Computed values

[HSE] interstitial H near the interface of SiO2 on Si(111), 2.5 Å into the Si from interface 2, bonded to 2 Si at charge +1, bonded to 1 Si at charge -1 (remark: one site in one model): total spin moment in charge state +1 = 0.00 μ_B, shortest bond distance from the H atom, to a neighbouring Si, charge state +1 = 1.586 angstrom, atomic charge of H in the intrinsic atomic orbital basis, charge state +1 = -0.13 e
[HSE] interstitial H near the interface of amorphous Al2O3 on amorphous InGa3Zn2O8, 1.9 Å into the amorphous Al2O3 from interface 1, bonded to 1 O at charge +1, bonded to 1 Ga at charge -1 (remark: one site in one model; the H stays a proton, with its electrons on the stack's own atoms): total spin moment in charge state 0 = 1 μ_B, shortest bond distance from the H atom, to a neighbouring O, charge state 0 = 0.982 angstrom, atomic charge of H in the intrinsic atomic orbital basis, charge state 0 = 0.33 e, max. Hirshfeld spin per atom (Ga, q = 0) = 0.40 μ_B
[HSE] H interstitial near the amorphous Al2O3/amorphous InGaZn4O7 interface, site in a-InGaZn4O7 at 1.2 Å from interface no. 1, bound to 1 O in the +1 state and to 1 In in the -1 state (remark: one site in one model; its depth differs with its charge): total spin moment in charge state +1 = 0.00 μ_B, shortest bond distance from the H atom, to a neighbouring O, charge state +1 = 0.971 angstrom, atomic charge of H in the intrinsic atomic orbital basis, charge state +1 = 0.38 e
[HSE] V-for-W substitution in 4% biaxially tensile-strained freestanding monolayer 2H-WSe2 (remark: may be a broken-symmetry spin state; such sites, shapes and spins missed their lab check): net magnetic moment from spin at q = -1 = 0.0 μ_B